First-principles data

Q: What does HSEsol give for Ga3NPSb (space group P3m1) (under an applied pressure of 4 GPa)?
A: The calculated band gap is 0.00 eV.

Task: estimate the MACE-MPA-0 (machine-learned potential) result for Mg2Hg2ZnS5 (space group R3m).
Answer: lowest optical phonon at the zone centre (negative if imaginary) 22.95 cm⁻¹

Q: What does DFT (r2SCAN) give for La2YMoO6 (space group P1) (remark: not the ground state)?
A: The hole mass (harmonic mean over directions) is 3.942 m_e, the highest zone-centre vibration of the computed cell is 582.4 cm⁻¹, the largest spin moment on one atom is 1.978 μB and the energy of mixing from Y3MoO6 and La3MoO6 in the R-3 structure is 11.30 meV/atom.

Task: estimate the hybrid DFT (HSE06) result for Ga4AsP3 (space group Amm2).
Answer: volume 22.2 Å³ per atom

Task: estimate the DFT (PBEsol) result for Ba3HfTiSnO9 (space group P3m1).
Answer: static dielectric constant 41.3

Q: What does DFT (LDA) give for B2PAs (space group I-42d)?
A: The calculated band gap is 1.09 eV.

Task: estimate the DD-r2SCANH result for BCl3 (trichloroborane) (space group P6_3/m) (under an applied pressure of 3 GPa).
Answer: calculated band gap 7.64 eV

Task: estimate the DFT (r2SCAN) result for SrCa3Zn2 (space group P4mm).
Answer: resistivity at 300 K 22.2 μΩ cm